| compound | system | functional | remark | result |
|---|---|---|---|---|
| reaction SiF₃-OSi(CH₃)₃ + OH⁻ (aqueous Si–O cleavage, cluster model for silylated oxides or low-k films) | 3 further explicit waters, etchant at 1 mol/L, associative path | ωB97M-V/C-PCM//B3LYP-D4 | this method missed its lab check; no saddle was found, so a constrained structure stands in for it | ΔG_TS1 referenced to the separate reactants (Si–O bond making and H transfer, T = 25 °C) 44.3 kJ/mol |
| Ge–Ge bond cleavage in the SiGe cluster model Ge(SiH₃)₂(OH)-GeH₃ by F⁻ in aqueous solution | 3 further explicit waters, etchant at 1 mol/L, direct path with no adduct | PBE0-D3(BJ)/SMD//B3LYP-D4 | this method missed its lab check; no saddle was found, so a constrained structure stands in for it | free energy of activation for step 1 (Ge-Ge bond rupture with Ge-F bond formation) relative to the separate reactants at 25 °C 127.8 kJ/mol |
| aqueous cleavage of the Si-O bond of Si(OPO(OH)2)(OSiH3)2-OSiH3 (a cluster model of SiO2) by H3PO4 | 3 further explicit waters, etchant at 1 mol/L, associative path | ωB97M-V/C-PCM//B3LYP-D4 | this method missed its lab check; in ωB97M-V/SMD it lies below a neighboring minimum, so is no barrier from that side | ΔG_TS1 referenced to the separate reactants (Si–O bond making and H transfer, T = 25 °C) 12.2 kJ/mol; TS2 free energy referenced to the free reactants (H-transfer step, T = 25 °C) 32.1 kJ/mol |
| cleavage of the B–O bond in the borosilicate glass model cluster B(OH)F-OSi(OH)₃ by aqueous H₃PO₄ | 3 further explicit waters, etchant at 1 mol/L, associative path | PBE0-D3(BJ)/SMD//B3LYP-D4 | this method missed its lab check; in ωB97M-V/SMD it lies below a neighboring minimum, so is no barrier from that side | free energy of activation from the separated reactants to the first transition state at 25 °C (B–O bond formation with 2 hydrogen transfers) 24.6 kJ/mol |
| cleavage of the Si–Cl bond by water, assisted by NH₃, in the Si(SiH₃)₃–Cl cluster model of halogen-etched silicon in aqueous solution | 3 further explicit waters, etchant at 1 mol/L, associative path | ωB97M-V/C-PCM//B3LYP-D4 | this method missed its lab check; no saddle was found, so a constrained structure stands in for it | G(TS1) − G(separated reactants) for Si–O formation at 25 °C 34.0 kJ/mol |
| aqueous cleavage of the Si-O bond of SiF3-OSO2OH (a cluster model of SiO2 in sulfuric acid) by OH⁻ | 3 further explicit waters, etchant at 1 mol/L, associative path | r2SCAN-D4/SMD//B3LYP-D4 | this method missed its lab check; no saddle was found, so a constrained structure stands in for it; in ωB97M-V/SMD it lies below a neighboring minimum, so is no barrier from that side | G(TS1) − G(separated reactants) for Si–O formation at 25 °C -136.7 kJ/mol |
| aqueous cleavage of the Si-O bond of SiF2-O in the ring SiF2O(SiH2O)4 (a cluster model of SiO2) by OH⁻ | 3 further explicit waters, etchant at 1 mol/L, associative path | LC-ωPBE-D3(BJ)/SMD//B3LYP-D4 | this method missed its lab check; no saddle was found, so a constrained structure stands in for it | ΔG_TS1 referenced to the separate reactants (Si–O bond making and H transfer, T = 25 °C) 41.4 kJ/mol |
| aqueous cleavage of the Si-O bond of Si(OSi(OH)3)2F-OSi(OH)3 (a cluster model of SiO2) by water | 3 further explicit waters, in pure water, associative path | LC-ωPBE-D3(BJ)/SMD//B3LYP-D4 | this method missed its lab check; in ωB97M-V/SMD it lies below a neighboring minimum, so is no barrier from that side | G(TS1) − G(separated reactants) for Si–O formation at 25 °C 45.2 kJ/mol |